First-principles data

Q: What does r2SCAN give for orthorhombic Ga$_{4}$PtLa (space group #63)?
A: The elastic constant (C11) is 168 GPa, the elastic constant (C12) is 48.3 GPa, the elastic constant (C13) is 80.0 GPa, the elastic constant (C22) is 164 GPa, the elastic constant (C23) is 45.1 GPa and the elastic constant (C33) is 138 GPa.